Calculations on Ta4Al2CN [P-3m1] with r2SCAN-L yield a density of electronic states g(E) within roughly 0.4 eV on either side of the Fermi level of 0.306 states/eV per atom.
Calculations on Ag2AlTeSe4 [P1] with HSE06 hybrid DFT yield a density of electronic states g(E) within roughly 0.4 eV on either side of the Fermi level of 0.283 states/eV per atom.
With HSE12s, we obtain for MgAl23N16As8 [P3m1] a density of electronic states g(E) within roughly 0.4 eV on either side of the Fermi level of 0.059 states/eV per atom.
Calculations on the neutral Sn_Ga defect in Ca3PtGa3Sn2 [P31m] (27-atom cell) with HSEsol yield a density of electronic states g(E) within roughly 0.4 eV on either side of the Fermi level of 0.223 states/eV per atom.
With vdW-DF-cx, we obtain for Rh2PtIn [I4/mmm] a density of electronic states g(E) within roughly 0.4 eV on either side of the Fermi level of 1.108 states/eV per atom.
With DFT (PBEsol), we obtain for Bi substituting for Cu in Pt7Cu [Fm-3m] (1 in 4) a density of electronic states g(E) within roughly 0.4 eV on either side of the Fermi level of 1.102 states/eV per atom.
With SCAN+rVV10, we obtain for a neutral H interstitial in Ti2IrGe2 [P4/mnc] (40-atom cell) a density of electronic states g(E) within roughly 0.4 eV on either side of the Fermi level of 0.622 states/eV per atom.
With r2SCAN meta-GGA, we obtain for the Ni_Pt defect (4-fold site) in Ca2Pt3AlSi4 [C222] (1 in 9) a density of electronic states g(E) within roughly 0.4 eV on either side of the Fermi level of 0.347 states/eV per atom.
With r2SCAN+SOC, we obtain for the neutral Sn_i defect in Sr3Zn2Sn2 [Immm] (35-atom cell) a density of electronic states g(E) within roughly 0.4 eV on either side of the Fermi level of 0.416 states/eV per atom.
Calculations on face-centered cubic metallic rhodium with rev-vdW-DF2 yield a density of electronic states g(E) within roughly 0.4 eV on either side of the Fermi level of 1.422 states/eV per atom.
Calculations on Li substituting for Pd in PdSe2 [Pa-3] (1 in 8) with DFT (PBEsol) yield a density of electronic states g(E) within roughly 0.4 eV on either side of the Fermi level of 0.551 states/eV per atom.
With TM, we obtain for Y2IrRh3Ge4 [C222] a density of electronic states g(E) within roughly 0.4 eV on either side of the Fermi level of 0.457 states/eV per atom.
Calculations on Fe3InSn2 [Cmmm] with r2SCAN+rVV10 (remark: not the ground state) yield a density of electronic states g(E) within roughly 0.4 eV on either side of the Fermi level of 0.484 states/eV per atom, a spin polarization near the Fermi level of -30.41 % and a max. atomic spin moment ms of 2.495 Bohr magnetons.
Calculations on the neutral Va_Al defect (11-fold site) in BaPt4Al6 [P-6m2] (33-atom cell) with MS1 yield a density of electronic states g(E) within roughly 0.4 eV on either side of the Fermi level of 0.381 states/eV per atom.
With r2SCAN meta-GGA, we obtain for the neutral Va_C defect in Ti3Nb2CN4 [I4mm] (50-atom cell) a density of electronic states g(E) within roughly 0.4 eV on either side of the Fermi level of 0.412 states/eV per atom.
Calculations on protactinium diphosphide [P4/nmm] with DFT (PBEsol) yield a density of electronic states g(E) within roughly 0.4 eV on either side of the Fermi level of 0.697 states/eV per atom.